Calculated properties

Compound	Symmetry	Theory	Remark	Result	experimental value
ScTi2O	P4/nmm	DFT-r2SCAN	-	net magnetic moment μ 0.00 Bohr magnetons per atom	-
YLaI2Cl4(001)	Amm2	DFT-r2SCAN	-	E_surf 0.04 J/m2	-
Hf3GaGd2N3	C2/m	DFT-r2SCAN	the magnetic order is undecided	largest local moment 6.99 μ_B; magnetization 0.00 T; abs((N_↑ − N_↓)/(N_↑ + N_↓)) at E_F 0.00 %; lowest energy among non-FM spin configurations, referenced to FM -9.7 meV per magnetic atom	-
pyrite-type RhTe2(110)	-	r2SCAN+rVV10	-	E_surf 0.78 J/m2	-
NbO2	P2_1/c	DFT-r2SCAN	-	formation energy -2.74 eV/atom	NbO2 (α, I41/a): formation enthalpy -795.3 kJ/mol (298 K)
NiBaO3	R32	r2SCAN+U	-	calculated E_g (direct) 0.91 eV	-
Sn3Zn14Mg4PbTe2O32	C2	DFT-r2SCAN	-	rigidity modulus 64 GPa; E 169 GPa	-
CoCrB(101)	Pnma	DFT-r2SCAN	-	work function φ 4.34 eV	-
Ru8Bi2BaO24	Cm	r2SCAN+rVV10	-	bulk elastic modulus 86 GPa	-
ScNiGe	Pnma	DFT-r2SCAN	-	bulk elastic modulus 133 GPa	-
Ti3C2Sb	P-3m1	DFT-r2SCAN	-	bulk elastic modulus 163 GPa	-
Pd5Hg	Cm	DFT-r2SCAN	the magnetic order is undecided	net magnetic moment μ 0.16 Bohr magnetons per atom	-
In4ScAg5S10	I-42d	r2SCAN+rVV10	-	mass per unit volume 4.69 g/cm3; E_hull (compound itself excluded from the hull) 35 meV/atom; crystal binding energy relative to isolated atoms 3.75 eV/atom	-
RbAuO2	Cmcm	DFT-r2SCAN	-	rigidity modulus 14 GPa; E 37 GPa	-
ordered CdSn0.5Si0.5As2	I-4	DFT-r2SCAN	-	ion-clamped dielectric constant (r²SCAN) 12.58	-
TiK2O3(010)	Cmce	DFT-r2SCAN	-	ionisation energy 4.27 eV	-